We ran rev-vdW-DF2 on a two-dimensional (2D) nanosheet of Bi₃SbTe₆ (#6) (2L) and found that its electron effective mass is 0.08 electron masses.
When tantalum carbide (110) (#216) (5.0 Å thick layer) is calculated with r²SCAN, the work function is 3.88 eV. In experiments on TaC (Fm-3m), the work function is 3.8 eV.
We ran PW91 on hafnium indium carbide MAX phase (biaxially strained by +1.5% in the ordered crystal's own (0001) plane) and found that its density of states within about 0.4 eV of the Fermi level is 0.285 states/eV per atom.
When the (11-20) surface of HfTaNbC3 (P3m1) (6.4 Å film) is calculated with r²SCAN (remark: doubtful: it includes the strain energy of another functional's geometry), the surface energy is 3.55 J/m².
We ran PBEsol on WSiC₂ (#156) and found that its volume is 11.5 Å³ per atom.
We ran HSE06@PBE on a neutral O vacancy in AgReO4 (I41/a) (24-atom cell) and found that its calculated widest gap near the Fermi level is 2.676 eV and its calculated gap between filled and empty levels is 2.676 eV.
We ran HSE06@PBE on a (110) thin film of SnPbS₂ (parent-cubic {100} orientation, thickness of about 12 Å, with replacement of the outermost lead by magnesium) and found that its electron affinity is 3.02 eV.
When CuAl₄ (010) (#71) (7.7 Å thick layer) is calculated with PBE (remark: doubtful), the density of states within about 0.2 eV of the Fermi level is 0.392 states/eV per atom.
We ran PET-OMat-S (machine-learned potential) on In4GaAs2Sb3 (R3m) (remark: without LO-TO splitting) and found that its highest zone-center phonon is 203 cm⁻¹.
We ran PBE+D3(BJ) on a two-dimensional (2D) nanosheet of ZrSSe (#156) (1 ML) and found that its electron affinity is 5.14 eV.
When WMoS₃Se (#8) is calculated with PBE+D3(BJ), the volume is 17.9 Å³ per atom.
We ran PBE on titanium monosulfide (#187) and found that its density of states within about 0.4 eV of the Fermi level is 0.347 states/eV per atom.